r2SCAN gives ordered HfAuIn0.25Ga0.75 (P-43m) (remark: without LO-TO splitting) a highest zone-center phonon of 192 cm⁻¹.
PBEsol gives Ti3Nb2Pd (P4/mmm) a volume of 16 Å³ per atom.
PET-OMAD-S (machine-learned potential) gives ordered In0.2Ga0.8Sb (R3m) a lowest optical phonon at the zone centre (negative if imaginary) of 27.61 cm⁻¹.
HISS predicts that Hf2ZrIn (P4/mmm) has a lowest optical phonon at the zone centre (negative if imaginary) of 87.41 cm⁻¹.